Simulation summary

## ThPd (space group Pnma, orthorhombic), Ag replacing Pd, 1 of 16 replaced
GGA-PBEsol results
ΔE_sub: 1.41 eV

## HfZr2N3 (space group P-3m1, trigonal), C replacing N (next to 6 Zr), dopant: C, 8.33%
GGA-PBEsol results
density of electronic states g(E) within roughly 0.4 eV on either side of the Fermi level: 0.300 states/eV per atom

## Laves phase CsBi2 (space group Fd-3m, cubic), neutral interstitial Bi, 24-site supercell, μ_Cs at the Cs-rich limit
WC results
remark: doubtful: it includes the strain energy of another functional's geometry
formation enthalpy: 2.81 eV

## hP12-WB2 (space group P63/mmc), neutral B vacancy (site 2 of 3), 48-atom cell, B-rich
GGA-PBE results
formation enthalpy: -0.53 eV

## CdHgZnS3 (space group P3m1), (11-20) surface, 8.2 Å film
HSE06@PBE results
calculated band-gap energy: 2.30 eV

## KY2AgO4 (space group C2/m, monoclinic)
GGA-PBE results
remark: doubtful: it includes the strain energy of another functional's geometry
ΔEf: -2.43 eV per atom

## Al3NP2 (space group C222), neutral Cu interstitial, 24-atom cell
GGA-PBE results
calculated occupied-unoccupied gap: 0.000 eV

## Li4BrCl3 (space group Pm-3m)
r²SCAN results
bulk modulus B: 34 GPa